When the nearest metal to an H on metal at interstitial H (charge -1) in amorphous 2:1:1 indium-gallium-zinc oxide is calculated with LAK ΔSCF on r2SCAN geometries (remark: not checked against measurements; a learned potential made the glass; without the cell's charged background, about 0.2 eV higher per unit of positive charge; some sites aren't minima in HSE06; some sites include a lasting rearrangement of the glass; most sites probably have a lower form), the core-level In 3d binding-energy shift (relative to its element's mean in the defect-free film, mean over 14 sites where that is In) is -0.19 eV, the core-level In 3d binding-energy shift (relative to its element's mean in the defect-free film, lowest of 14 sites where that is In) is -0.58 eV, the core-level In 3d binding-energy shift (relative to its element's mean in the defect-free film, highest of 14 sites where that is In) is 0.28 eV, the core-level In 3d binding-energy shift (relative to its element's mean in the defect-free film, mean over the 3 sites where it's bonded to 4 O and 1 H) is -0.32 eV and the core-level In 3d binding-energy shift (relative to its element's mean in the defect-free film, mean over the 10 sites where it's bonded to 5 O and 1 H) is -0.18 eV.

When an In atom (with a share of the trapped electrons; neighbours O at 2.22, 2.23, 2.27, 2.43 and 2.58 Å; nearest metal Ga at 2.88 Å; 1.66 Å from the defect) at an O vacancy (charge 0; the missing O was bonded to 1 In and 2 Ga; nearest metals In at 1.7 Å, Ga at 1.8 Å, Ga at 2.6 Å, Ga at 3.1 Å and In at 3.8 Å) in amorphous 3:2:1 indium-gallium-zinc oxide is calculated with LAK ΔSCF on r2SCAN geometries (remark: not checked against measurements; a learned potential made the glass), the core-level In 3d binding-energy shift (relative to its element's mean in the defect-free film) is 0.26 eV.

We ran HSE06 ΔSCF on an In atom (bonded to 4 O at 2.03 to 2.17 Å; 3.7 Å from the defect's centre; 0.5 Å into the amorphous InGaZnO4 from the interface) at an O vacancy with added N (charge +5; 3.5 Å into the amorphous InGaZnO4 from the interface) in a stack of a-Al2O3 on a-InGaZnO4 (remark: atoms' shifts narrowly missed their lab check; one small model of the interface; includes a wider rearrangement of the stack; an unsure alignment; atoms move off their sites; the defect has rebonded away from its first site) and found that its core-level In 3d binding-energy shift (relative to the same atom without the defect) is 1.07 eV.

We ran HSE06 ΔSCF on r2SCAN geometries on the nearest metal to an H on metal at an O vacancy holding one H (charge -1; with two electrons trapped on metals) in amorphous 3:1:1 indium-gallium-zinc oxide (remark: not checked against measurements; a learned potential made the glass; without the cell's charged background, about 0.2 eV higher per unit of positive charge; most sites may ionize in a larger cell; some sites include a lasting rearrangement of the glass; most sites are probably less stable than at charge +1) and found that its core-level In 3d binding-energy shift (relative to its element's mean in the defect-free film, mean over the 4 sites where it's bonded to 4 O and 1 H) is -0.06 eV and its core-level In 3d binding-energy shift (relative to its element's mean in the defect-free film, mean over the 6 sites where it's bonded to 5 O and 1 H) is -0.03 eV.

When an In atom (with a share of the trapped electrons; neighbours O at 2.13, 2.20, 2.22 and 2.29 Å; nearest metal In at 2.85 Å; 2.49 Å from the defect) at interstitial H (charge -1; as a hydroxyl; nearest metals Zn at 2.5 Å, In at 2.5 Å, Zn at 2.6 Å, In at 2.7 Å and Zn at 2.7 Å) in amorphous In-Zn-O with In:Zn = 1:3 is calculated with r2SCAN ΔSCF (remark: not checked against measurements; a learned potential made the glass; it may ionize in a larger cell; metals trap two of the electrons, and in HSE06 such forms are almost never as stable as charge +1; without the cell's charged background, about 0.2 eV higher per unit of positive charge), the core-level In 3d binding-energy shift (relative to its element's mean in the defect-free film) is -0.43 eV.

When an In atom (neighbours O at 2.05, 2.11, 2.13, 2.18 and 2.23 Å; nearest metal Zn at 3.22 Å; 2.33 Å from the defect) at an O vacancy (charge +2; the missing O was bonded to 3 In and 1 Ga; nearest metals In at 2.2 Å, In at 2.3 Å, In at 2.5 Å, Ga at 2.6 Å and Ga at 3.1 Å) in amorphous 2:1:3 indium-gallium-zinc oxide is calculated with LAK ΔSCF on r2SCAN geometries (remark: not checked against measurements; a learned potential made the glass; without the cell's charged background, about 0.2 eV higher per unit of positive charge), the core-level In 3d binding-energy shift (relative to its element's mean in the defect-free film) is 0.10 eV.

We ran r2SCAN ΔSCF on an In atom (with a share of the trapped electrons; neighbours O at 2.15, 2.31 and 2.47 Å; nearest metal In at 2.91 Å; 2.2 Å from the defect) at an O vacancy holding one H (charge -1; as H on metal; the missing O was bonded to 4 In; nearest metals In at 2.0 Å, In at 2.2 Å, In at 2.3 Å, In at 2.4 Å and Zn at 3.3 Å) in amorphous In-Zn-O with In:Zn = 5:1 (remark: not checked against measurements; a learned potential made the glass; it may ionize in a larger cell; metals trap two of the electrons, and in HSE06 such forms are almost never as stable as charge +1; without the cell's charged background, about 0.2 eV higher per unit of positive charge) and found that its core-level In 3d binding-energy shift (relative to its element's mean in the defect-free film) is -0.29 eV.

We ran HSE06 ΔSCF on r2SCAN geometries on an In atom (with a share of the trapped electrons; neighbours O at 2.16, 2.18, 2.43 and 2.59 Å; nearest metal Ga at 2.75 Å; 1.73 Å from the defect) at an O vacancy with one H 4.0 Å away (charge -1; as H on metal; the missing O was bonded to 1 In, 1 Ga and 1 Zn; the metals nearest to the vacant site are Ga at 1.4 Å, In at 1.7 Å, Zn at 2.2 Å, Zn at 3.3 Å and In at 3.5 Å) in a-InGaZnO4 (remark: not checked against measurements; a learned potential made the glass; metals trap two of the electrons, and in HSE06 such forms are almost never as stable as charge +1; without the cell's charged background, about 0.2 eV higher per unit of positive charge) and found that its core-level In 3d binding-energy shift (relative to its element's mean in the defect-free film) is -0.14 eV.

We ran LAK ΔSCF on r2SCAN geometries on an In atom (neighbours O at 2.08, 2.08, 2.10, 2.14 and 2.28 Å; nearest metal In at 3.03 Å; 2.28 Å from the defect) at an O vacancy (charge +2; the missing O was bonded to 1 In and 2 Ga; nearest metals Ga at 2.1 Å, In at 2.3 Å, Ga at 2.4 Å, Ga at 3.0 Å and In at 3.5 Å) in amorphous In-Ga-O with In:Ga = 1:1 (remark: not checked against measurements; a learned potential made the glass; without the cell's charged background, about 0.2 eV higher per unit of positive charge) and found that its core-level In 3d binding-energy shift (relative to its element's mean in the defect-free film) is 0.29 eV.

We ran PBEsol ΔSCF on r2SCAN geometries on V(P)–N(P) in zincblende indium monophosphide [F-43m] (charge +1, atom: In with 1 N at 2.18 Å and 2 P at 2.53 to 2.54 Å, 2.2 Å from the defect) (remark: such values missed their lab check, which had only other elements; one k-point can split like atoms by about 0.3 eV; less sure, as charge may have moved towards the hole) and found that its core-level In 3d binding-energy shift (relative to the perfect crystal) is 0.79 eV.

When O(i)–Ti(In) in c-diindium trioxide (charge -1, on the In site with 6 O at 2.13 to 2.23 Å, atom: In with 7 O at 2.14 to 2.32 Å, 2.2 Å from the defect) is calculated with PBEsol ΔSCF on r2SCAN geometries (remark: such values missed their lab check, which had only other elements), the core-level In 3d binding-energy shift (relative to the same site in the perfect crystal) is -0.49 eV and the core-level In 3d binding-energy shift (relative to the mean over In's sites in the perfect crystal) is -0.48 eV.

We ran LAK ΔSCF on r2SCAN geometries on an In atom (with a share of the trapped electrons; neighbours O at 2.10, 2.14, 2.25, 2.34 and 2.59 Å; nearest metal Ga at 2.91 Å; 1.86 Å from the defect) at an O vacancy with one H 2.6 Å away (charge -1; as H on metal; the missing O was bonded to 1 In and 2 Ga; the metals nearest to the vacant site are Ga at 1.4 Å, In at 1.9 Å, Ga at 2.1 Å, Zn at 3.1 Å and Ga at 3.4 Å) in amorphous 1:4:1 indium-gallium-zinc oxide (remark: not checked against measurements; a learned potential made the glass; metals trap two of the electrons, and in HSE06 such forms are almost never as stable as charge +1; without the cell's charged background, about 0.2 eV higher per unit of positive charge) and found that its core-level In 3d binding-energy shift (relative to its element's mean in the defect-free film) is -0.43 eV.

We ran HSE06 ΔSCF on an In atom (bonded to 5 O at 2.07 to 2.44 Å; 5.2 Å from the defect's centre; 0.6 Å into the amorphous Al2O3 from the interface) at an O vacancy with added H (charge +3; 0.9 Å into the amorphous In3GaZn2O8 from the interface) in a stack of a-Al2O3 on a-In3GaZn2O8 (remark: atoms' shifts narrowly missed their lab check; one small model of the interface; includes a wider rearrangement of the stack; atoms move off their sites; the passivant doesn't stay bonded at the defect; includes this model's interface dipole) and found that its core-level In 3d binding-energy shift (relative to the mean line inside the amorphous In3GaZn2O8 without the defect) is 1.46 eV.

When an In atom (bonded to 6 O at 2.03 to 2.37 Å; 3.2 Å from the defect's centre; 1.8 Å into the amorphous InGaZnO4 from the interface) at a Ga vacancy with added H (charge -2; 3.0 Å into the amorphous InGaZnO4 from the interface) in a stack of a-SiO2 on a-InGaZnO4 is calculated with PBEsol ΔSCF on HSE06 geometries (remark: atoms' shifts narrowly missed their lab check; one small model of the interface; includes a wider rearrangement of the stack), the core-level In 3d binding-energy shift (relative to the same atom without the defect) is -0.09 eV, the initial-state part of the In 3d shift (relative to the same atom without the defect) is -0.12 eV and the final-state (screening) part of the In 3d shift (relative to the same atom without the defect) is 0.03 eV.

When an In atom (neighbours O at 2.09, 2.17, 2.18, 2.20, 2.24 and 2.30 Å; nearest metal Ga at 3.13 Å) in amorphous In-Ga-Zn oxide (In:Ga:Zn = 4:1:1) (defect-free, quenched sample 5) is calculated with HSE06 ΔSCF on r2SCAN geometries (remark: not checked against measurements; a learned potential made the glass), the core-level In 3d binding-energy shift (relative to its element's mean in the defect-free film) is 0.10 eV.